bare copper(111), pentakis(dimethylamido)tantalum adsorbed on a full inhibitor layer of aniline (bound by aniline → C6H6N* + ½ H2; 5.4 per nm²), supercell area of 1.48 nm² by r²SCAN+rVV10 => shortest H(molecule)–H(inhibitor) distance 2.21 Å, Δz of the precursor's Ta from the undisturbed layer's top heavy atom, positive above it 4.4 Å, sum of the Bader net atomic charges over the adsorbed molecule 0.00 e
clean C54-TiSi2(001) surface, H2O adsorbed on a full inhibitor layer of acetylacetone (enol) (bound by Hacac → C5H7O2* + H*; 2.6 per nm²), A = 1.57 nm², P = 10 Pa by transition-state theory on optB88-vdW//r²SCAN+rVV10 (remark: r2SCAN+rVV10 missed its lab check on layers' densities and losses; includes a rearrangement of the surface; the slab has a lower form) => log10 of the equilibrium fractional coverage by the intact molecule at 250 °C, ignoring reactions -8.3
bare Ru(0001), reaction Hf(MeCp)2Me2 → C14H19Hf* + H* (by C-H scission; Hf(MeCp)2Me2 = dimethylbis(methylcyclopentadienyl)hafnium) at a full inhibitor layer of (dimethylamino)trimethylsilane (bound by SiMe3(NMe2) → SiC5H14N* + ½ H2; 1.9 per nm²), 1.57 nm² cell by r²SCAN+rVV10 (remark: not checked against measurements; the inhibitors move aside, over an unknown barrier) => energy of the transition state with respect to the separated reactants 0.66 eV, Ea from the adsorbed state 1.41 eV, ΔETS = ETS(with inhibitor) − ETS(without inhibitor), best site on each surface 3.38 eV, adsorbed-product state energy with respect to the isolated reactants -0.13 eV
amorphous SiO2 with 4.1 OH/nm², reaction O-[C3H9Si]* + GaCl3 → O-GaCl2* + [C3H9Si]Cl at a full inhibitor layer of (dimethylamino)trimethylsilane (bound by SiMe3(NMe2) + H* → SiC3H9* + C2H7N; 2.8 per nm²), less one molecule per cell,, A = 1.45 nm², P = 10 Pa by transition-state theory on HSE06-D3(BJ)//r²SCAN+rVV10 (remark: not checked against measurements; one patch of a glass that a learned potential made; the slab has a lower form; with estimated vibrations) => log10 of the first-order rate constant for reaction of the adsorbed species, in s⁻¹, at 250 °C -3.4
bare cobalt(0001), reaction MoCl5 → MoCl4* + Cl* at a full inhibitor layer of trimethoxy(propyl)silane (bound by Si(nPr)(OMe)3 → SiC6H15O3* + ½ H2; 1.4 per nm²), less one molecule per cell,, supercell area of 1.47 nm² by optB88-vdW//r²SCAN+rVV10 (remark: not checked against measurements; an unconfirmed saddle; its electronic state is in doubt) => energy of the transition state with respect to the separated reactants -4.05 eV, Ea from the adsorbed state 0.22 eV
bare Ir(111), reaction HfCp(NMe2)3 → Hf(C5H5)(NMe2)2* + NMe2* (HfCp(NMe2)3 = (cyclopentadienyl)tris(dimethylamido)hafnium), 1.02 nm² cell by RPBE//r²SCAN+rVV10 (remark: not checked against measurements; the path is probably at a poor site) => reaction energy from the separated reactants to the adsorbed products, with the surface annealed 0.99 eV
bare tungsten(110), reaction MoO2Cl2 → MoO2Cl* + Cl* at a full inhibitor layer of butanethiol (bound by BuSH → C4H9S* + ½ H2; 6.1 per nm²), A = 1.48 nm², P = 10 Pa by transition-state theory on rev-vdW-DF2//r²SCAN+rVV10 (remark: not checked against measurements; from a constrained structure, not a true saddle; the adsorbed precursor is ionized, so this holds only at about one per cell; the inhibitors move aside, over an unknown barrier; the top may be a constrained point on the way into the layer; with estimated vibrations) => lg(r_net / s⁻¹) per site, competing pathways excluded, T = 250 °C -22.6, lg(r_net / s⁻¹) per site, competing pathways excluded, T = 400 °C -17.7, lg(r_net / s⁻¹) per site, competing pathways excluded, T = 550 °C -14.5
bare molybdenum(110), (cyclopentadienyl)indium adsorbed on a full inhibitor layer of (dimethylamino)trimethylsilane (bound by SiMe3(NMe2) → SiC5H14N* + ½ H2; 2.0 per nm²), supercell area of 1.54 nm² by transition-state theory on optB88-vdW//r²SCAN+rVV10 (remark: not checked against measurements; it binds more strongly between the inhibitors; rates may be too high at low temperature; with estimated vibrations) => base-10 logarithm of the rate constant for desorption of the intact molecule in s⁻¹ at 150 °C 11.3, base-10 logarithm of the rate constant for desorption of the intact molecule in s⁻¹ at 250 °C 12.3, base-10 logarithm of the rate constant for desorption of the intact molecule in s⁻¹ at 350 °C 12.9
Si(100)-(2×1) surface with one NH2 and one H per dimer and all NH2 groups aligned on one side of the row, methoxo(methyl)bis(methylcyclopentadienyl)hafnium adsorbed, supercell area of 1.18 nm² by r²SCAN+rVV10 (remark: crowded by its periodic images) => change in the cell's dipole moment on adsorption (positive if its positive end points outward) 0.22 e Å, ZPVE contribution to the adsorption energy 0.05 eV, harmonic-limit adsorption entropy at 250 °C, 1 bar -222 J/(mol K)
wurtzite CoO(0001) with 5.7 bridging OH per nm² (a model of cobalt's native oxide), reaction C6H11O* + H* → C6H12O at a full inhibitor layer of 3-hexyne (bound by hexyne + H* → C6H11*; 2.8 per nm²), 1.40 nm² cell by transition-state theory on r²SCAN+rVV10 (remark: this method missed its lab check on layers' densities and losses) => Ea for desorption of the gaseous product (Arrhenius, 250 °C) 0.87 eV, log10 of the prefactor of desorption of the gaseous product in s⁻¹ at 250 °C 18.5, log10 of the first-order rate constant for desorption of the gaseous product in s⁻¹ at 250 °C 10.1
amorphous HfO2 with 6.7 OH per nm², reaction [C6H5N]H* + Y(MeCp)3 → [C6H5N]Y(MeCp)2* + MeCpH (Y(MeCp)3 = tris(methylcyclopentadienyl)yttrium) at a full inhibitor layer of aniline (bound by aniline + OH* → C6H6N* + H2O; 4.2 per nm²), less one molecule per cell,, 1.19 nm² cell, gas at 10 Pa by transition-state theory on rev-vdW-DF2//r²SCAN+rVV10 (remark: not checked against measurements; an unconfirmed saddle; one patch of a glass that a learned potential made; the separated products may be too high; with estimated vibrations) => lg(r_net / s⁻¹) per site, competing pathways excluded, T = 150 °C -20.5, lg(r_net / s⁻¹) per site, competing pathways excluded, T = 250 °C -17.2, lg(r_net / s⁻¹) per site, competing pathways excluded, T = 350 °C -15.0
amorphous Al2O3 slab terminated by 7.2 F per nm², reaction Ru(EtCp)2 → Ru(EtCp)* + EtCp* (Ru(EtCp)2 = bis(ethylcyclopentadienyl)ruthenium), supercell area of 1.11 nm² by rev-vdW-DF2//r²SCAN+rVV10 (remark: not checked against measurements; one patch of a glass that a learned potential made; the slab has a lower form) => adsorbed-product state energy with respect to the isolated reactants 2.03 eV